Simulation summary

amorphous HfO₂ surface with an OH density of 6.7 nm⁻², reaction [C6H5N]H* + ZnEt2 → [C6H5N]ZnEt* + C2H6 (ZnEt2 = diethylzinc) at a full inhibitor layer of aniline (bound by aniline + OH* → C6H6N* + H2O; 4.2 per nm²), 1.19 nm² periodic slab, gas held at 10 Pa by transition-state theory on rev-vdW-DF2//r2SCAN+rVV10 (remark: not checked against measurements; one patch of a glass that a learned potential made; with estimated vibrations) -> log10 of the net rate per site in s⁻¹, ignoring competing reactions (150 °C) -16.6, log10 of the net rate per site in s⁻¹, ignoring competing reactions (250 °C) -13.8, log10 of the net rate per site in s⁻¹, ignoring competing reactions (350 °C) -11.8